Relaxed structures from a DFT study of these cases:
- the reaction Al* + F* + HCOOH(g) → Al(HCOO)* + HF(g) at a top Al atom (originally bonded to 5 F) on α-AlF3(11-20)
- the reaction Al(HCOO)* + 2 F* → Al vacancy + AlF2(HCOO)(g) at a top Al atom (originally bonded to 5 F) on α-AlF3(11-20)
- the reaction Al* + 3 F* → Al vacancy + AlF3(g) at a top Al atom (originally bonded to 5 F) on α-AlF3(11-20)
- the reaction Al* + 3 F* + HCOOH(g) → Al vacancy + AlF2(HCOO)(g) + HF(g) at a top Al atom (originally bonded to 5 F) on α-AlF3(11-20)
- the vacancy left by removing a top Al atom (originally bonded to 5 F) and 3 F on α-AlF3(11-20)
- the etch reaction AlF3(s) + HCOOH(g) → AlF2(HCOO)(g) + HF(g) of bulk AlF3 (R-3c)
- a top Al atom (originally bonded to 5 F) carrying 1 HCOO (the surface has 1 F fewer) on α-AlF3(11-20)

They can include metastable forms and reference structures, such as a clean host or a free molecule. Learned potentials proposed many of the starting structures, and made any amorphous part.

A slab (Al32CF95HO2), relaxed in r2SCAN+rVV10 with the first 20 atoms held:
131
Lattice="11.8504 0 0 4.3882 11.694 0 0 0 30" pbc="T T F"
F 0.965 1.328 6.005
F 8.915 1.521 6.021
F 5.028 4.251 6.005
F 12.96 4.435 6.013
F 9.062 7.156 6.022
F 5.164 7.356 6.008
F 13.143 10.1 6.006
F 9.213 10.267 6
F 6.961 2.878 6.901
F 11.018 5.801 6.902
F 15.077 8.724 6.902
F 7.287 11.648 6.902
Al 1.901 1.391 7.354
Al 7.961 1.445 7.357
Al 5.964 4.315 7.354
Al 12.016 4.366 7.356
Al 10.017 7.234 7.358
Al 4.225 7.288 7.354
Al 8.283 10.21 7.353
Al 14.081 10.161 7.354
F 12.885 2.877 7.973
F 5.097 5.802 7.973
F 9.154 8.725 7.972
F 13.211 11.648 7.973
F 6.498 0.768 8.142
F 3.368 2.063 8.132
F 10.553 3.688 8.134
F 7.429 4.993 8.134
F 2.758 6.605 8.107
F 11.482 7.919 8.128
F 6.825 9.537 8.147
F 15.543 10.84 8.13
F 12.606 5.261 8.745
F 1.311 0.502 8.76
F 8.545 2.332 8.765
F 5.383 3.42 8.758
F 9.441 6.349 8.767
F 4.811 8.183 8.751
F 13.492 9.274 8.758
F 8.875 11.101 8.757
F 10.853 1.417 9.239
F 3.078 4.336 9.212
F 7.124 7.264 9.241
F 11.182 10.19 9.241
Al 2.186 5.828 9.645
Al 3.955 2.853 9.662
Al 9.972 2.909 9.673
Al 8.016 5.778 9.669
Al 6.226 8.745 9.679
Al 12.069 8.695 9.663
Al 16.123 11.619 9.665
Al 10.293 11.674 9.672
F 4.926 1.414 10.126
F 8.991 4.341 10.13
F 13.051 7.261 10.112
F 5.251 10.188 10.128
F 3.595 6.45 10.54
F 7.299 0.606 10.603
F 2.551 2.222 10.579
F 11.381 3.528 10.577
F 6.613 5.148 10.579
F 10.661 8.084 10.579
F 7.631 9.369 10.6
F 14.713 11.005 10.58
F 13.424 4.963 11.099
F 5.589 7.905 11.148
F 0.507 0.763 11.158
F 9.343 2.066 11.16
F 4.583 3.681 11.157
F 8.632 6.619 11.16
F 12.678 9.536 11.154
F 9.661 10.843 11.165
F 6.964 2.879 11.621
F 11.016 5.811 11.568
F 15.06 8.728 11.58
F 7.272 11.637 11.626
Al 12.029 4.4 12.049
Al 1.911 1.39 12.054
Al 7.94 1.446 12.077
Al 5.99 4.326 12.06
Al 10.051 7.236 12.062
Al 4.161 7.271 12.063
Al 14.088 10.149 12.057
Al 8.261 10.204 12.079
F 12.894 2.884 12.496
F 5.09 5.797 12.486
F 9.169 8.729 12.507
F 13.201 11.642 12.503
F 2.72 6.691 12.901
F 6.521 0.89 13.032
F 3.34 1.937 12.987
F 10.601 3.81 12.956
F 7.408 4.883 12.998
F 11.473 7.804 12.988
F 6.864 9.625 13.019
F 15.505 10.73 12.978
F 12.622 5.232 13.498
F 4.771 8.108 13.543
F 1.336 0.619 13.611
F 8.541 2.234 13.607
F 5.432 3.519 13.605
F 9.461 6.455 13.597
F 13.511 9.373 13.601
F 8.855 11.005 13.614
F 10.846 1.405 13.728
F 3.097 4.307 13.692
F 7.102 7.237 13.796
F 11.203 10.196 13.845
Al 3.949 2.886 14.326
Al 10.027 2.914 14.346
Al 8.017 5.773 14.393
Al 6.207 8.715 14.387
Al 12.077 8.656 14.4
Al 16.111 11.621 14.362
Al 10.299 11.673 14.406
Al 2.273 5.817 14.456
F 9.037 4.331 14.831
F 5.228 10.182 14.821
F 4.861 1.444 14.865
F 13.126 7.278 14.893
F 3.705 6.257 15.23
F 11.025 2.969 15.666
F 11.105 8.56 15.727
F 6.745 0.072 15.819
O 2.978 2.896 15.819
F 7.181 5.715 15.805
F 7.083 8.777 15.778
F 15.28 11.674 15.781
O 13.515 4.732 15.853
C 2.037 3.635 16.29
H 1.526 3.231 17.166

A slab (Al32CF95HO2), relaxed in r2SCAN+rVV10 with the first 20 atoms held:
131
Lattice="11.8504 0 0 4.3882 11.694 0 0 0 30" pbc="T T F"
F 0.965 1.328 6.005
F 8.915 1.521 6.021
F 5.028 4.251 6.005
F 12.96 4.435 6.013
F 9.062 7.156 6.022
F 5.164 7.356 6.008
F 13.143 10.1 6.006
F 9.213 10.267 6
F 6.961 2.878 6.901
F 11.018 5.801 6.902
F 15.077 8.724 6.902
F 7.287 11.648 6.902
Al 1.901 1.391 7.354
Al 7.961 1.445 7.357
Al 5.964 4.315 7.354
Al 12.016 4.366 7.356
Al 10.017 7.234 7.358
Al 4.225 7.288 7.354
Al 8.283 10.21 7.353
Al 14.081 10.161 7.354
F 12.88 2.877 7.974
F 5.092 5.802 7.972
F 9.154 8.725 7.972
F 13.212 11.648 7.972
F 6.497 0.762 8.13
F 3.369 2.074 8.106
F 10.549 3.686 8.133
F 7.425 4.99 8.134
F 2.758 6.618 8.132
F 11.48 7.912 8.143
F 6.821 9.532 8.129
F 15.539 10.833 8.149
F 5.371 3.419 8.742
F 1.313 0.496 8.75
F 8.536 2.33 8.767
F 12.594 5.26 8.761
F 9.433 6.347 8.766
F 4.814 8.177 8.761
F 13.492 9.272 8.759
F 8.876 11.098 8.755
F 10.851 1.413 9.241
F 3.051 4.345 9.211
F 7.122 7.26 9.238
F 11.186 10.186 9.243
Al 3.941 2.852 9.644
Al 9.961 2.9 9.669
Al 8.005 5.77 9.673
Al 14.024 5.828 9.662
Al 12.073 8.7 9.673
Al 6.241 8.752 9.664
Al 16.138 11.626 9.68
Al 10.297 11.679 9.665
F 4.926 1.418 10.111
F 8.987 4.337 10.131
F 13.051 7.265 10.128
F 5.264 10.184 10.129
F 2.531 2.231 10.538
F 7.312 0.596 10.589
F 11.366 3.53 10.574
F 6.598 5.148 10.58
F 3.576 6.459 10.581
F 10.675 8.077 10.6
F 7.654 9.367 10.575
F 14.735 11.005 10.605
F 0.537 0.774 11.147
F 4.555 3.716 11.098
F 9.343 2.06 11.162
F 13.398 4.998 11.157
F 8.632 6.613 11.159
F 5.621 7.915 11.158
F 12.705 9.531 11.167
F 9.687 10.838 11.154
F 6.959 2.865 11.578
F 11.014 5.801 11.611
F 15.095 8.738 11.631
F 7.305 11.646 11.575
Al 1.965 1.409 12.061
Al 7.928 1.443 12.072
Al 5.948 4.278 12.053
Al 11.988 4.355 12.055
Al 10.037 7.234 12.074
Al 4.217 7.289 12.057
Al 8.275 10.223 12.052
Al 14.104 10.168 12.084
F 12.884 2.882 12.483
F 5.082 5.795 12.499
F 9.163 8.731 12.501
F 13.198 11.644 12.513
F 3.405 1.99 12.899
F 6.513 0.874 13.012
F 10.563 3.799 12.982
F 7.377 4.868 12.962
F 2.788 6.742 12.989
F 11.459 7.788 13.023
F 6.854 9.644 12.967
F 15.498 10.748 13.03
F 1.358 0.571 13.541
F 5.35 3.452 13.5
F 8.525 2.226 13.605
F 12.54 5.163 13.598
F 9.439 6.445 13.604
F 4.794 8.059 13.614
F 13.509 9.366 13.618
F 8.846 10.997 13.598
F 3.021 4.369 13.697
F 7.131 7.272 13.725
F 10.877 1.444 13.799
F 11.163 10.176 13.839
Al 2.174 5.794 14.326
Al 7.955 5.768 14.347
Al 5.884 0.012 14.409
Al 9.975 2.917 14.388
Al 12.059 8.696 14.403
Al 6.26 8.755 14.358
Al 16.165 11.662 14.39
Al 3.849 2.862 14.459
F 8.946 4.351 14.834
F 5.288 10.19 14.825
F 4.851 1.404 14.89
F 13.112 7.232 14.865
F 2.421 2.415 15.232
F 6.964 5.719 15.673
F 6.801 0.054 15.776
F 10.85 3.009 15.776
O 3.154 5.792 15.814
F 11.205 8.584 15.802
F 7.119 8.72 15.763
F 15.304 11.618 15.792
O 4.458 3.949 15.854
C 4.091 5.049 16.288
H 4.603 5.453 17.164

A slab (Al32CF95HO2), relaxed in r2SCAN+rVV10 with the first 20 atoms held:
131
Lattice="11.8504 0 0 4.3882 11.694 0 0 0 30" pbc="T T F"
F 0.965 1.328 6.005
F 8.915 1.521 6.021
F 5.028 4.251 6.005
F 12.96 4.435 6.013
F 9.062 7.156 6.022
F 5.164 7.356 6.008
F 13.143 10.1 6.006
F 9.213 10.267 6
F 6.961 2.878 6.901
F 11.018 5.801 6.902
F 15.077 8.724 6.902
F 7.287 11.648 6.902
Al 1.901 1.391 7.354
Al 7.961 1.445 7.357
Al 5.964 4.315 7.354
Al 12.016 4.366 7.356
Al 10.017 7.234 7.358
Al 4.225 7.288 7.354
Al 8.283 10.21 7.353
Al 14.081 10.161 7.354
F 12.884 2.877 7.974
F 5.095 5.801 7.973
F 9.152 8.724 7.972
F 13.21 11.648 7.972
F 6.498 0.767 8.141
F 3.364 2.058 8.138
F 10.553 3.685 8.139
F 7.437 5.009 8.105
F 2.766 6.615 8.135
F 11.483 7.919 8.125
F 15.54 10.838 8.144
F 6.824 9.545 8.161
F 5.38 3.416 8.749
F 12.604 5.266 8.74
F 1.311 0.503 8.762
F 8.537 2.329 8.768
F 9.453 6.35 8.767
F 4.808 8.179 8.76
F 13.491 9.272 8.757
F 8.873 11.101 8.757
F 10.849 1.412 9.25
F 3.071 4.335 9.208
F 7.125 7.279 9.234
F 11.178 10.186 9.235
Al 8.022 5.792 9.647
Al 3.95 2.851 9.66
Al 9.96 2.903 9.674
Al 14.028 5.822 9.659
Al 6.218 8.746 9.693
Al 12.07 8.696 9.663
Al 16.131 11.624 9.683
Al 10.293 11.672 9.669
F 4.933 1.416 10.124
F 8.976 4.343 10.12
F 13.046 7.261 10.12
F 5.25 10.188 10.142
F 6.593 5.162 10.506
F 7.304 0.576 10.607
F 2.572 2.231 10.618
F 11.354 3.515 10.595
F 3.566 6.423 10.608
F 10.661 8.086 10.574
F 7.617 9.378 10.62
F 14.724 10.981 10.589
F 4.585 3.701 11.129
F 13.393 4.949 11.088
F 8.618 6.642 11.141
F 0.534 0.771 11.169
F 9.344 2.057 11.161
F 5.567 7.905 11.17
F 12.681 9.541 11.152
F 9.662 10.846 11.165
F 6.979 2.861 11.533
F 10.964 5.79 11.539
F 15.031 8.674 11.654
F 7.294 11.663 11.669
Al 6.03 4.321 11.974
Al 11.992 4.393 12.049
Al 1.928 1.416 12.108
Al 7.934 1.436 12.069
Al 4.163 7.236 12.119
Al 10.049 7.238 12.054
Al 14.087 10.142 12.071
Al 8.268 10.215 12.086
F 12.881 2.898 12.506
F 5.143 5.779 12.495
F 9.18 8.739 12.505
F 13.209 11.646 12.512
F 7.475 4.895 12.86
F 6.512 0.898 13.049
F 10.61 3.808 13.044
F 11.487 7.803 12.969
F 6.872 9.644 13.041
F 15.53 10.725 12.95
F 3.338 1.963 13.087
F 2.834 6.609 13.095
F 12.574 5.326 13.41
F 5.52 3.482 13.476
F 1.317 0.63 13.638
F 8.507 2.253 13.587
F 9.46 6.457 13.58
F 4.79 8.065 13.616
F 13.507 9.38 13.608
F 8.862 10.998 13.633
F 10.859 1.433 13.776
F 3.004 4.221 13.767
F 7.162 7.29 13.766
F 11.218 10.207 13.875
Al 7.977 5.762 14.306
Al 9.953 2.902 14.406
Al 4.105 2.978 14.36
Al 12.079 8.64 14.401
Al 6.22 8.736 14.401
Al 16.075 11.613 14.361
Al 10.293 11.675 14.428
Al 13.958 5.69 14.559
F 8.989 4.383 14.83
F 5.266 10.21 14.834
F 4.816 1.443 14.908
F 13.179 7.311 14.923
F 6.868 5.556 15.526
O 3.671 5.955 15.576
F 13.254 4.728 15.74
F 11.034 8.477 15.666
F 15.085 11.456 15.664
F 6.683 0.057 15.87
F 10.588 2.736 15.906
O 4.343 3.824 15.917
F 6.973 8.647 15.861
C 4.29 5.067 16.206
H 4.851 5.365 17.093

A slab (Al32CF95HO2), relaxed in r2SCAN+rVV10 with the first 20 atoms held:
131
Lattice="11.8504 0 0 4.3882 11.694 0 0 0 30" pbc="T T F"
F 0.965 1.328 6.005
F 8.915 1.521 6.021
F 5.028 4.251 6.005
F 12.96 4.435 6.013
F 9.062 7.156 6.022
F 5.164 7.356 6.008
F 13.143 10.1 6.006
F 9.213 10.267 6
F 6.961 2.878 6.901
F 11.018 5.801 6.902
F 15.077 8.724 6.902
F 7.287 11.648 6.902
Al 1.901 1.391 7.354
Al 7.961 1.445 7.357
Al 5.964 4.315 7.354
Al 12.016 4.366 7.356
Al 10.017 7.234 7.358
Al 4.225 7.288 7.354
Al 8.283 10.21 7.353
Al 14.081 10.161 7.354
F 12.881 2.878 7.975
F 5.092 5.801 7.972
F 9.156 8.725 7.972
F 13.215 11.65 7.972
F 6.494 0.759 8.122
F 3.36 2.065 8.134
F 10.541 3.671 8.106
F 7.425 4.994 8.141
F 2.763 6.622 8.141
F 11.48 7.912 8.142
F 6.824 9.533 8.143
F 15.54 10.826 8.161
F 5.373 3.413 8.737
F 1.318 0.5 8.76
F 8.525 2.33 8.765
F 12.597 5.264 8.753
F 9.441 6.351 8.769
F 4.815 8.175 8.763
F 13.493 9.272 8.76
F 8.875 11.1 8.754
F 10.852 1.399 9.234
F 3.056 4.346 9.209
F 7.128 7.267 9.25
F 11.188 10.187 9.235
Al 9.956 2.887 9.646
Al 3.95 2.858 9.658
Al 8.018 5.776 9.674
Al 14.027 5.829 9.663
Al 6.235 8.748 9.683
Al 12.073 8.701 9.67
Al 16.147 11.626 9.692
Al 10.296 11.678 9.66
F 4.931 1.418 10.117
F 9.002 4.336 10.121
F 13.044 7.263 10.127
F 5.266 10.185 10.142
F 11.384 3.516 10.506
F 7.318 0.594 10.57
F 2.561 2.258 10.607
F 6.624 5.166 10.597
F 3.553 6.448 10.622
F 10.672 8.103 10.607
F 7.644 9.391 10.585
F 14.749 10.995 10.622
F 9.359 2.036 11.14
F 4.585 3.731 11.086
F 13.392 4.978 11.131
F 9.687 10.832 11.149
F 0.559 0.774 11.169
F 8.633 6.623 11.162
F 5.594 7.908 11.17
F 12.703 9.527 11.167
F 7.015 2.892 11.54
F 10.998 5.817 11.533
F 2.947 0.006 11.649
F 15.072 8.71 11.673
Al 5.986 4.286 12.05
Al 11.946 4.357 11.975
Al 1.964 1.442 12.117
Al 7.927 1.441 12.052
Al 10.043 7.242 12.069
Al 4.2 7.264 12.111
Al 8.279 10.233 12.066
Al 14.096 10.158 12.089
F 12.833 2.899 12.496
F 5.096 5.781 12.508
F 9.156 8.727 12.511
F 13.183 11.633 12.505
F 10.502 3.782 12.863
F 6.834 9.65 12.941
F 6.485 0.876 12.96
F 11.464 7.783 13.049
F 15.49 10.727 13.047
F 3.292 2.069 13.094
F 7.364 4.872 13.05
F 2.793 6.719 13.094
F 5.401 3.352 13.41
F 12.457 5.199 13.476
F 1.337 0.612 13.613
F 8.516 2.22 13.579
F 9.472 6.423 13.586
F 4.817 8.052 13.639
F 13.498 9.377 13.636
F 8.858 10.996 13.604
F 10.814 1.386 13.771
F 3.119 4.456 13.764
F 7.119 7.246 13.782
F 11.141 10.166 13.887
Al 9.998 2.914 14.308
Al 5.897 0.045 14.396
Al 13.871 5.701 14.361
Al 8.028 5.777 14.41
Al 12.068 8.697 14.431
Al 6.3 8.767 14.357
Al 16.149 11.636 14.404
Al 4.017 2.989 14.558
F 8.983 4.29 14.833
F 5.253 10.162 14.835
F 4.792 1.367 14.925
F 13.159 7.236 14.909
F 11.108 3.123 15.526
F 6.959 0.233 15.644
O 2.454 2.723 15.575
F 7.316 8.95 15.638
F 4.721 3.952 15.737
F 11.019 0.032 15.869
O 13.633 4.855 15.915
F 7.416 5.962 15.918
F 11.284 8.611 15.87
C 1.833 3.61 16.202
H 1.268 3.312 17.087
